First-principles data

| compound | space group | functional | remark | result | measured |
|---|---|---|---|---|---|
| paratellurite (tellurium(IV) oxide) | - | DFT (r2SCAN) | - | a-axis length 4.845 Å; lattice parameter c 7.702 Å; mass density 5.864 g/cc; avg. NN distance rNN 1.885 Å | a = 4.81, c = 7.613 Å (paratellurite, tetragonal), density = 6 g/cm³ (α (paratellurite), single crystal) |
| MgBe2Sb2 | P-3m1 | WC | doubtful: it includes the strain energy of another functional's geometry | formation enthalpy 0.00 eV per atom | - |
| tetragonal Ca2MoInN | P4/mmm | mBEEF | doubtful: the cell isn't fully relaxed | volume 20.8 Å³ per atom | - |
| rhombohedral Cu4SnSb10 | R3m | DFT (PBEsol) | - | elastic tensor component C44 12.74 GPa; Poisson's ratio from the Hill-averaged bulk and shear moduli 0.292; vL (polycrystal) 3.084 km/s; polycrystalline shear wave velocity 1.672 km/s; Debye characteristic temperature from elastic data 176.5 K | - |